Computed values

indium phosphide, C-C pair (C_P–C_P), charge +1, spin 1/2, about Cs symmetry, nucleus: P with 4 In at 2.54 to 2.60 Å, 2.56 Å from the atom with the most spin, mean of 2 alike
functional: hybrid DFT (HSE06)
remark: this charge is never the stable one; the isotropic part lacks core polarization
³¹P principal hyperfine coupling constant (smallest in magnitude): 55.8 MHz
intermediate-magnitude principal value of the ³¹P hyperfine tensor: 57.2 MHz
³¹P principal hyperfine coupling constant (largest in magnitude): 102 MHz